First-principles data

formula & symmetry & theory & remark & result \\
\hline
BeHg2Te3 & Cmc21 & MACE-MPA-0 (machine-learned potential) & - & formation energy from the elements -0.2 eV/atom \\
Sr2SnSbP & Cm & DFT-LDA & doubtful: it includes the strain energy of another functional's geometry & mixing energy relative to Sr2SnSb2 and Sr2SnP2 in the Cmc21 structure 26.61 meV atom⁻¹ \\